Computed values

When an O atom (neighbours Ga at 1.81 Å (which has 4 O), Zn at 1.97 Å (5 O), In at 2.10 Å (5 O); 3.6 Å from the defect) at interstitial H (charge -1; as H on metal; nearest metals Ga at 1.6 Å, Zn at 1.7 Å, In at 2.9 Å, Zn at 3.0 Å and Zn at 3.5 Å) in InGaZnO4 in the amorphous phase is calculated with HSE06 ΔSCF on r2SCAN geometries (remark: not checked against measurements; a learned potential made the glass; usually not the lowest form at this charge; includes a lasting rearrangement of the glass; without the cell's charged background, about 0.2 eV higher per unit of positive charge), the core-level O 1s binding-energy shift (relative to its element's mean in the defect-free film) is -0.20 eV.

We ran ωB97M-V//r2SCAN+rVV10 with a CCSD(T) cluster correction on the reaction O-Zr(NMe2)3* + NH3 → O-Zr(NH2)(NMe2)2* + HNMe2 (co-reactant's ligand exchange; following O-H* + Zr(NMe2)4 → O-Zr(NMe2)3* + HNMe2; the grafted Zr is bonded to one O and one OH of the surface) on hydroxylated α-cristobalite SiO2(101) with 4.9 single silanols per nm² (1.63 nm² surface cell) (remark: not checked against measurements) and found that its adsorption energy before reaction (negative if bound) is -0.79 eV.